Task: estimate the DFT-LDA result for perovskite SrTiO3 with 1 Ga and 1 Nb both substituting for Ti per 8 formula units (most favorable arrangement found, cell and ions relaxed, space group P1, referred to pseudo-cubic axes a ≤ b ≤ c) (remark: the same calculation in r2SCAN+rVV10 missed its lab check; the cell is polar, so this may be a frozen ferroelectric's response; omits the quantum motion that keeps real SrTiO3 non-polar).
Answer: soft-mode frequency along the a axis 94 cm-1, frequency of the b-polarised soft phonon 94 cm-1, soft TO mode frequency for E ∥ c 79 cm-1, soft-mode share of the a-axis lattice permittivity 0.31, b-axis soft-mode contribution normalized to the b-axis ionic dielectric constant 0.44 and soft-mode fraction of the ionic dielectric constant along c 0.87

Task: estimate the DFT (PBEsol) result for Te-doped anatase TiO2 (4 Te replacing Ti per 8 f.u.) (SQS, no configurational averaging, zero stress, space group: P1, axes: ideal anatase cell, a ≤ b) (remark: the same calculation in r2SCAN+rVV10 missed its lab check; the anatase cell is partly reconstructed; functionals give different forms of the anatase cell; the cell is polar, so this may be a frozen ferroelectric's response).
Answer: soft-mode frequency along the a axis 71 cm-1, frequency of the b-polarised soft phonon 103 cm-1, soft TO mode frequency for E ∥ c 65 cm-1, soft-mode share of the a-axis lattice permittivity 0.14, b-axis soft-mode contribution normalized to the b-axis ionic dielectric constant 0.16 and soft-mode fraction of the ionic dielectric constant along c 0.17

Task: estimate the DFT-LDA result for Sr3Ti2O7:K,Ta (RP structure, 2 K_Sr and 2 Ta_Ti per 2 f.u.) (lowest arrangement found, stress-free, space group C2, the ideal Ruddlesden-Popper cell's axes a ≤ b) (remark: the same calculation in r2SCAN+rVV10 missed its lab check).
Answer: soft-mode frequency along the a axis 39 cm-1, frequency of the b-polarised soft phonon 39 cm-1, soft TO mode frequency for E ∥ c 176 cm-1, soft-mode share of the a-axis lattice permittivity 0.13, b-axis soft-mode contribution normalized to the b-axis ionic dielectric constant 0.15 and soft-mode fraction of the ionic dielectric constant along c 0.10

Task: estimate the r²SCAN+rVV10 result for Hf-substituted Ruddlesden-Popper Sr2TiO4 (2 Hf on Ti sites per 4 f.u.) (lowest arrangement found, stress-free, space group P21/c, the ideal Ruddlesden-Popper cell's axes a ≤ b) (remark: this method missed its lab check).
Answer: soft-mode frequency along the a axis 129 cm-1, frequency of the b-polarised soft phonon 129 cm-1, soft TO mode frequency for E ∥ c 225 cm-1, soft-mode share of the a-axis lattice permittivity 0.22, b-axis soft-mode contribution normalized to the b-axis ionic dielectric constant 0.22 and soft-mode fraction of the ionic dielectric constant along c 0.16

Task: estimate the r²SCAN+rVV10 result for SrTiO3 (perovskite, 4 f.u. cell, 3 Ba in place of Sr) (lowest arrangement found, (111) film at 0% biaxial strain, space group Pm, pseudocubic axes a ≤ b ≤ c) (remark: this method missed its lab check; for one orientation of the dopants; the cell is polar, so this may be a frozen ferroelectric's response; r2SCAN+rVV10 missed a lab check of how strain shifts anatase's soft mode; omits the quantum motion that keeps real SrTiO3 non-polar).
Answer: soft-mode frequency along the a axis 133 cm-1, frequency of the b-polarised soft phonon 169 cm-1, soft TO mode frequency for E ∥ c 169 cm-1, soft-mode share of the a-axis lattice permittivity 0.10, b-axis soft-mode contribution normalized to the b-axis ionic dielectric constant 0.19 and soft-mode fraction of the ionic dielectric constant along c 0.19

Q: What does DFT-LDA give for the Sr4Ti3O10 member of the Ruddlesden-Popper homologous series ((001) film at -1% biaxial strain, space group Cmce, the ideal Ruddlesden-Popper cell's axes a ≤ b) (remark: the same calculation in r2SCAN+rVV10 missed its lab check; r2SCAN+rVV10 missed a lab check of how strain shifts anatase's soft mode)?
A: The soft-mode frequency along the a axis is 135 cm-1, the frequency of the b-polarised soft phonon is 135 cm-1, the soft TO mode frequency for E ∥ c is 194 cm-1, the soft-mode share of the a-axis lattice permittivity is 0.13, the b-axis soft-mode contribution normalized to the b-axis ionic dielectric constant is 0.13 and the soft-mode fraction of the ionic dielectric constant along c is 0.30.

Task: estimate the r²SCAN+rVV10 result for oxygen-deficient Al-doped rutile TiO2 (2 Ti-site Al and 1 O vacancy in 8 f.u.) ((100) film, biaxial strain ε = +2%, minimum-energy configuration among those sampled, P1, ideal rutile coordinate system) (remark: this method missed its lab check; r2SCAN+rVV10 missed a lab check of how strain shifts anatase's soft mode; undoped rutile TiO2 comes out much too soft).
Answer: soft-mode frequency along the a axis 272 cm-1, frequency of the b-polarised soft phonon 272 cm-1, soft TO mode frequency for E ∥ c 125 cm-1, soft-mode share of the a-axis lattice permittivity 0.19, b-axis soft-mode contribution normalized to the b-axis ionic dielectric constant 0.28 and soft-mode fraction of the ionic dielectric constant along c 0.66

Task: estimate the DFT-LDA result for rutile TiO2 ((001) film strained 25% of the way to the lattice of RuO2, space group P42/mnm, the ideal rutile cell's axes a ≤ b) (remark: the same calculation in r2SCAN+rVV10 missed its lab check; r2SCAN+rVV10 missed a lab check of how strain shifts anatase's soft mode; undoped rutile TiO2 comes out much too soft).
Answer: soft-mode frequency along the a axis 140 cm-1, frequency of the b-polarised soft phonon 140 cm-1, soft TO mode frequency for E ∥ c 136 cm-1, soft-mode share of the a-axis lattice permittivity 0.96, b-axis soft-mode contribution normalized to the b-axis ionic dielectric constant 0.96 and soft-mode fraction of the ionic dielectric constant along c 1

Q: What does DFT-LDA give for anatase TiO2 with 1 Be for Ti and 2 F for O in 8 formula units (lowest arrangement found, stress-free, space group P1, the ideal anatase cell's axes a ≤ b) (remark: the same calculation in r2SCAN+rVV10 missed its lab check; the cell is polar, so this may be a frozen ferroelectric's response)?
A: The soft-mode frequency along the a axis is 223 cm-1, the frequency of the b-polarised soft phonon is 263 cm-1, the soft TO mode frequency for E ∥ c is 369 cm-1, the soft-mode share of the a-axis lattice permittivity is 0.13, the b-axis soft-mode contribution normalized to the b-axis ionic dielectric constant is 0.25 and the soft-mode fraction of the ionic dielectric constant along c is 0.22.

Q: What does DFT-LDA give for a periodic (111) heterostructure of alternating SrTiO3 and CaZrO3 perovskite layers (2 and 2 cation planes in turn, stress-free, space group R3, pseudocubic axes a ≤ b ≤ c) (remark: the same calculation in r2SCAN+rVV10 missed its lab check; the cell is polar, so this may be a frozen ferroelectric's response; omits the quantum motion that keeps real SrTiO3 non-polar)?
A: The soft-mode frequency along the a axis is 239 cm-1, the frequency of the b-polarised soft phonon is 239 cm-1, the soft TO mode frequency for E ∥ c is 228 cm-1, the soft-mode share of the a-axis lattice permittivity is 0.19, the b-axis soft-mode contribution normalized to the b-axis ionic dielectric constant is 0.16 and the soft-mode fraction of the ionic dielectric constant along c is 0.10.

Task: estimate the DFT (PBEsol) result for gallium-doped TiO2 in the rutile phase (3 Ga replacing Ti, 1 Ga interstitial, 12-f.u. cell) (lowest-energy config. found, stress = 0, SG P1, ideal rutile axes, a ≤ b) (remark: the same calculation in r2SCAN+rVV10 missed its lab check; the rutile cell can't hold a distortion that may lower it; undoped rutile TiO2 comes out much too soft).
Answer: soft-mode frequency along the a axis 116 cm-1, frequency of the b-polarised soft phonon 75 cm-1, soft TO mode frequency for E ∥ c 71 cm-1, soft-mode share of the a-axis lattice permittivity 0.15, b-axis soft-mode contribution normalized to the b-axis ionic dielectric constant 0.11 and soft-mode fraction of the ionic dielectric constant along c 0.19

Task: estimate the DFT (PBEsol) result for perovskite SrTiO3 with 1 La and 1 Na both substituting for Sr per 8 formula units (most favorable arrangement found, cell and ions relaxed, space group C2, referred to pseudo-cubic axes a ≤ b ≤ c) (remark: the same calculation in r2SCAN+rVV10 missed its lab check; functionals disagree on whether it's polar; the cell is polar, so this may be a frozen ferroelectric's response; omits the quantum motion that keeps real SrTiO3 non-polar).
Answer: soft-mode frequency along the a axis 33 cm-1, frequency of the b-polarised soft phonon 33 cm-1, soft TO mode frequency for E ∥ c 33 cm-1, soft-mode share of the a-axis lattice permittivity 0.20, b-axis soft-mode contribution normalized to the b-axis ionic dielectric constant 0.20 and soft-mode fraction of the ionic dielectric constant along c 0.65

Task: estimate the r²SCAN+rVV10 result for TiO2 with a rutile-type crystal structure ((101) film at +2% biaxial strain, space group P1, the ideal rutile cell's axes) (remark: this method missed its lab check; its symmetry isn't settled; r2SCAN+rVV10 missed a lab check of how strain shifts anatase's soft mode; undoped rutile TiO2 comes out much too soft).
Answer: soft-mode frequency along the a axis 91 cm-1, frequency of the b-polarised soft phonon 81 cm-1, soft TO mode frequency for E ∥ c 91 cm-1, soft-mode share of the a-axis lattice permittivity 0.44, b-axis soft-mode contribution normalized to the b-axis ionic dielectric constant 0.16 and soft-mode fraction of the ionic dielectric constant along c 0.50

Task: estimate the r²SCAN+rVV10 result for BaTiO3 perovskite (2 Al_Ti + 1 O vacancy per 8 f.u.) (zero-stress geometry in P4mm, lowest-energy atomic arrangement found, axes chosen so that apc ≤ bpc ≤ cpc) (remark: this method missed its lab check; the cell is polar, so this may be a frozen ferroelectric's response).
Answer: soft-mode frequency along the a axis 105 cm-1, frequency of the b-polarised soft phonon 105 cm-1, soft TO mode frequency for E ∥ c 176 cm-1, soft-mode share of the a-axis lattice permittivity 0.57, b-axis soft-mode contribution normalized to the b-axis ionic dielectric constant 0.57 and soft-mode fraction of the ionic dielectric constant along c 0.37

Task: estimate the DFT-LDA result for SrTiO3 (perovskite, 8 f.u. cell, 4 Ca in place of Sr) (one quasi-random cell, (001) film clamped to the lattice of LaNiO3, space group Pm, pseudocubic axes a ≤ b) (remark: the same calculation in r2SCAN+rVV10 missed its lab check; the perovskite cell's tilts and polarity may come from its cation order; for one orientation of the dopants; the cell is polar, so this may be a frozen ferroelectric's response; r2SCAN+rVV10 missed a lab check of how strain shifts anatase's soft mode; omits the quantum motion that keeps real SrTiO3 non-polar).
Answer: soft-mode frequency along the a axis 105 cm-1, frequency of the b-polarised soft phonon 97 cm-1, soft TO mode frequency for E ∥ c 118 cm-1, soft-mode share of the a-axis lattice permittivity 0.10, b-axis soft-mode contribution normalized to the b-axis ionic dielectric constant 0.16 and soft-mode fraction of the ionic dielectric constant along c 0.17

Task: estimate the DFT-LDA result for rutile-structured TiO2 with Ti-site Ge substitution (1 in 8 f.u.) (P-1 film in (101) orientation, in-plane lattice locked to RuO2, ideal rutile coordinate system) (remark: the same calculation in r2SCAN+rVV10 missed its lab check; r2SCAN+rVV10 missed a lab check of how strain shifts anatase's soft mode; undoped rutile TiO2 comes out much too soft).
Answer: soft-mode frequency along the a axis 88 cm-1, frequency of the b-polarised soft phonon 110 cm-1, soft TO mode frequency for E ∥ c 116 cm-1, soft-mode share of the a-axis lattice permittivity 0.19, b-axis soft-mode contribution normalized to the b-axis ionic dielectric constant 0.31 and soft-mode fraction of the ionic dielectric constant along c 0.35

Q: What does DFT (PBEsol) give for perovskite-type LaLuO3 ((001)-oriented film under +2% biaxial strain, space group P21/m, pseudocubic setting with a ≤ b) (remark: the same calculation in r2SCAN+rVV10 missed its lab check; r2SCAN+rVV10 missed a lab check of how strain shifts anatase's soft mode)?
A: The soft-mode frequency along the a axis is 74 cm-1, the frequency of the b-polarised soft phonon is 72 cm-1, the soft TO mode frequency for E ∥ c is 124 cm-1, the soft-mode share of the a-axis lattice permittivity is 0.15, the b-axis soft-mode contribution normalized to the b-axis ionic dielectric constant is 0.26 and the soft-mode fraction of the ionic dielectric constant along c is 0.19.

Task: estimate the DFT (PBEsol) result for perovskite SrHfO3 with 2 La for Sr and 1 Sr vacancy in 8 formula units (lowest arrangement found, stress-free, space group Pm, pseudocubic axes a ≤ b ≤ c) (remark: the same calculation in r2SCAN+rVV10 missed its lab check).
Answer: soft-mode frequency along the a axis 126 cm-1, frequency of the b-polarised soft phonon 87 cm-1, soft TO mode frequency for E ∥ c 218 cm-1, soft-mode share of the a-axis lattice permittivity 0.15, b-axis soft-mode contribution normalized to the b-axis ionic dielectric constant 0.12 and soft-mode fraction of the ionic dielectric constant along c 0.14

Task: estimate the r²SCAN+rVV10 result for an anatase TiO2 supercell of 8 formula units with 1 Ti replaced by Ca and 1 O vacancy (lowest-energy arrangement identified, unstressed, Cm, a ≤ b in the ideal anatase setting) (remark: this method missed its lab check; the anatase cell is probably only metastable; the cell is polar, so this may be a frozen ferroelectric's response).
Answer: soft-mode frequency along the a axis 119 cm-1, frequency of the b-polarised soft phonon 102 cm-1, soft TO mode frequency for E ∥ c 335 cm-1, soft-mode share of the a-axis lattice permittivity 0.31, b-axis soft-mode contribution normalized to the b-axis ionic dielectric constant 0.19 and soft-mode fraction of the ionic dielectric constant along c 0.12

Task: estimate the DFT (PBEsol) result for Ge-doped anatase TiO2 (5 Ge replacing Ti per 8 f.u.) (SQS, no configurational averaging, zero stress, space group: P2, axes: ideal anatase cell, a ≤ b) (remark: the same calculation in r2SCAN+rVV10 missed its lab check).
Answer: soft-mode frequency along the a axis 295 cm-1, frequency of the b-polarised soft phonon 295 cm-1, soft TO mode frequency for E ∥ c 320 cm-1, soft-mode share of the a-axis lattice permittivity 0.30, b-axis soft-mode contribution normalized to the b-axis ionic dielectric constant 0.30 and soft-mode fraction of the ionic dielectric constant along c 0.11

Task: estimate the r²SCAN+rVV10 result for rutile-structured TiO2 with Ti-site Hf substitution (3 in 8 f.u.) (single Imm2 quasirandom structure, fully optimized at zero pressure, rutile prototype axes, a ≤ b) (remark: this method missed its lab check; the cell is polar, so this may be a frozen ferroelectric's response; undoped rutile TiO2 comes out much too soft).
Answer: soft-mode frequency along the a axis 169 cm-1, frequency of the b-polarised soft phonon 169 cm-1, soft TO mode frequency for E ∥ c 98 cm-1, soft-mode share of the a-axis lattice permittivity 0.54, b-axis soft-mode contribution normalized to the b-axis ionic dielectric constant 0.54 and soft-mode fraction of the ionic dielectric constant along c 0.17

Task: estimate the r²SCAN+rVV10 result for the Sr2TiO4 member of the Ruddlesden-Popper homologous series (epitaxial (001) film at -0.5% misfit strain, I4/mmm symmetry, axes referred to the undistorted Ruddlesden-Popper cell, a ≤ b) (remark: this method missed its lab check; r2SCAN+rVV10 missed a lab check of how strain shifts anatase's soft mode).
Answer: soft-mode frequency along the a axis 157 cm-1, frequency of the b-polarised soft phonon 157 cm-1, soft TO mode frequency for E ∥ c 221 cm-1, soft-mode share of the a-axis lattice permittivity 0.64, b-axis soft-mode contribution normalized to the b-axis ionic dielectric constant 0.64 and soft-mode fraction of the ionic dielectric constant along c 0.30

Q: What does r²SCAN+rVV10 give for Sn-doped anatase TiO2 (1 Sn replacing Ti per 8 f.u.) ((001) film at +2% biaxial strain, space group P2, the ideal anatase cell's axes a ≤ b) (remark: this method missed its lab check; functionals disagree on whether it's polar; r2SCAN+rVV10 missed a lab check of how strain shifts anatase's soft mode)?
A: The soft-mode frequency along the a axis is 91 cm-1, the frequency of the b-polarised soft phonon is 91 cm-1, the soft TO mode frequency for E ∥ c is 311 cm-1, the soft-mode share of the a-axis lattice permittivity is 0.22, the b-axis soft-mode contribution normalized to the b-axis ionic dielectric constant is 0.22 and the soft-mode fraction of the ionic dielectric constant along c is 0.20.

Q: What does r²SCAN+rVV10 give for rutile-phase TiO2 doped substitutionally with 1 Zn in place of Ti and interstitially with 2 H per 8 formula units (lowest-energy configuration in the search, zero-stress geometry, symmetry Cm, a ≤ b along the parent rutile axes) (remark: this method missed its lab check; undoped rutile TiO2 comes out much too soft)?
A: The soft-mode frequency along the a axis is 214 cm-1, the frequency of the b-polarised soft phonon is 223 cm-1, the soft TO mode frequency for E ∥ c is 112 cm-1, the soft-mode share of the a-axis lattice permittivity is 0.47, the b-axis soft-mode contribution normalized to the b-axis ionic dielectric constant is 0.37 and the soft-mode fraction of the ionic dielectric constant along c is 0.31.

Q: What does DFT (PBEsol) give for anatase TiO2 with 4 In for Ti and 2 O vacancies in 8 formula units (lowest arrangement found, stress-free, space group C2/m, the ideal anatase cell's axes a ≤ b) (remark: the same calculation in r2SCAN+rVV10 missed its lab check; the anatase cell is partly reconstructed)?
A: The soft-mode frequency along the a axis is 140 cm-1, the frequency of the b-polarised soft phonon is 240 cm-1, the soft TO mode frequency for E ∥ c is 142 cm-1, the soft-mode share of the a-axis lattice permittivity is 0.16, the b-axis soft-mode contribution normalized to the b-axis ionic dielectric constant is 0.35 and the soft-mode fraction of the ionic dielectric constant along c is 0.14.

Q: What does DFT-LDA give for a SrHfO3-based perovskite alloy with 1 La on the Sr sublattice and 1 N on the O sublattice per 8 formula units (lowest in energy of the configurations tested, no applied stress, space group Pm, referred to pseudocubic axes a ≤ b ≤ c) (remark: the same calculation in r2SCAN+rVV10 missed its lab check)?
A: The soft-mode frequency along the a axis is 187 cm-1, the frequency of the b-polarised soft phonon is 187 cm-1, the soft TO mode frequency for E ∥ c is 130 cm-1, the soft-mode share of the a-axis lattice permittivity is 0.16, the b-axis soft-mode contribution normalized to the b-axis ionic dielectric constant is 0.13 and the soft-mode fraction of the ionic dielectric constant along c is 0.21.